Computed values

hybrid DFT (HSE06) predicts that InAl3P3Bi (P3m1) has a computed lowest direct band-gap energy E_dir of 0.325 eV, a G_VRH of 37.60 GPa, a Hill-averaged Young's modulus of 95.69 GPa, an elastic stiffness coefficient c11 of 124.7 GPa, an elastic stiffness coefficient c12 of 46.67 GPa and an elastic stiffness coefficient c13 of 35.35 GPa.
DFT (LDA) predicts that Al4As4CdTe (R3m) (remark: doubtful: it includes the strain energy of another functional's geometry) has a ΔH_f of -0.4 eV per atom.
GW (G₀W₀@HSE06) predicts that AlGa3S4Te2 (Cm) has a computed VBM–CBM gap of 3.8 eV.
DFT (r2SCAN) gives Na2CaCl4 (Cmmm) a ΔH_f of -2.4 eV per atom.
PET-OMAD-S (machine-learned potential) predicts that HgSb4Sn2Zn (I-4) has a ΔH_f of 0.0 eV per atom.
DFT (r2SCAN) gives AgAlTe2 (I-42d) (-0.8% biaxial strain in the (110) plane) a lattice strain perpendicular to the (110) planes of 0.742 %.
HSEsol predicts that Ti2GeSi2 (Immm) has a density of electronic states g(E) within roughly 0.2 eV on either side of the Fermi level of 0.190 states/eV per atom.
MACE-MPA-0 (machine-learned potential) predicts that Ag4NiSn (C2/m) (remark: doubtful: it relaxed to a cell whose proportions differ from the given one's by over 8%) has a ΔH_f of 0.1 eV per atom.
hybrid DFT (HSE06) gives Ag2CoInPd (P3m1) a ΔH_f of -0.1 eV per atom.
DD-r2SCANH gives FH2K3 (P-3m1) a computed VBM–CBM gap of 6.8 eV.
hybrid DFT (HSE06) gives BaCaZnSn (F-43m) a computed lowest direct band-gap energy E_dir of 0.512 eV.
DFT (r2SCAN) predicts that Cd3FI2P (Pm) (remark: doubtful) has a static refractive index n(0) averaged over directions of 2.246.
DFT (PBEsol) predicts that AgCoRu (I4mm) has a B_0 of 201 GPa.
DFT (PBEsol) gives Al2InNP2 (I-4m2) (strained +2.25% in shear between [100] and [001]) (remark: without LO-TO splitting) a highest-frequency Γ mode without LO–TO splitting of 484 cm⁻¹.
DFT (r2SCAN) gives AuBiGe (P3m1) a ΔH_f of 0.1 eV per atom.
DFT (PBEsol) gives CaGe2MgPd2 (P-3m1) a volume of 18 Å3/atom.